Simulation summary

r²SCAN run on Ba3GeO in Pm-3m finished: polycrystalline longitudinal sound velocity = 3.828 km s⁻¹, transverse wave speed c_T in a polycrystalline solid = 2.250 km s⁻¹, Debye temperature from elastic constants = 236.5 K
PET-OMat-S (machine-learned potential) run on Co4NbHf5 in P4/mmm (remark: without LO-TO splitting) finished: maximum zone-center phonon frequency (no LO-TO splitting) = 200 cm⁻¹
PET-OMAD-S (machine-learned potential) run on WCaAs3 in C2/m finished: atomic volume = 24.4 A^3/atom
r²SCAN run on Sn3VS7Se in P3m1 finished: net spin moment = 0.08 μB per atom
EV93 run on ordered In0.5Al0.5Cl3 in C2 finished: extinction coefficient k at 193 nm = 0.260, static refractive index n(0) averaged over directions = 1.712
GGA-PBEsol run on InGeP in P3m1, under biaxial strain of +1.5% in the (0001) plane, other dimensions fixed finished: computed VBM–CBM gap = 0.00 eV
HSE run on InSbS2 in P4/mmm finished: atomic volume = 22.9 A^3/atom
HSE run on BiAg6PO8 in R3 (remark: doubtful) finished: computed VBM–CBM gap = 0.37 eV
LDA run on C4H6O2Te2 in P-1 finished: computed min. direct gap = 1.150 eV
PET-OMat-S (machine-learned potential) run on Cd3Mg2S4Se in I-4m2, fixed Mg2Zn3S4Se cell finished: elastic constant C44 = 16.78 GPa, Hill-averaged Poisson ratio = 0.449, polycrystalline longitudinal sound velocity = 4.976 km s⁻¹, transverse wave speed c_T in a polycrystalline solid = 1.514 km s⁻¹, Debye temperature from elastic constants = 183.3 K
optB88-vdW run on Ga2Co3Mn in P-3m1, under an applied pressure of 6 GPa finished: density of electronic states g(E) within roughly 0.4 eV on either side of the Fermi level = 0.614 states/eV per atom, spin polarization near the Fermi level = 41.95 %, max. atomic spin moment m_s = 2.801 μ_B
HISS run on LuAuP2 in P4/nmm finished: computed VBM–CBM gap = 0.00 eV
GW (G0W0 from r2SCAN) run on Mg4Hg3CdS2Se6 in Cm, uniaxial strain ε = -1% along [010] finished: computed VBM–CBM gap = 1.13 eV
GGA-PBEsol run on rock-salt AlSb in Fm-3m finished: formation enthalpy = 0.03 eV atom⁻¹; vs measured: AlSb (cubic, F-43m): formation enthalpy -50.2 kJ/mol (298 K)
r²SCAN run on MnTl2FCl3 in Immm (remark: not the ground state) finished: net spin moment = 0.71 μB per atom
GGA-PBEsol run on In6GaBi in P4/mmm, -3% biaxial strain in the (100) plane (remark: doubtful) finished: elastic strain energy = 4.568 meV atom⁻¹